Computed values

BaZn3P3 (Pm-3n, No. 223), In_Zn center, 1 out of 12 by HSE06 (remark: doubtful: this method may have relaxed the cell to another structure than the given one) => DOS within ~0.4 eV of E_F 0.083 states/eV per atom
Sc4Au2CuGa (R-3m, No. 166) by HISS => DOS within ~0.4 eV of E_F 0.440 states/eV per atom
AlB2-type TiB2 (P6/mmm), Nb substituting for Ti, 6.25% Nb by vdW-DF-C09 => DOS within ~0.4 eV of E_F 0.164 states/eV per atom
A15 Mo3Ge by r2SCAN => DOS within ~0.4 eV of E_F 0.483 states/eV per atom